[LDA] monoclinic P21/c ZrO2 co-doped with La (12.5%) and Mo (6.25%) on the cation sublattice, cell and ions relaxed to zero stress, single Zr26La4Mo2O64 SQS cell (remark: not checked against measurements; the monoclinic phase is strongly distorted): shortest edge of the pseudocubic cell = 5.138 Å, middle edge of the pseudocubic cell = 5.171 Å, longest edge of the pseudocubic cell = 5.380 Å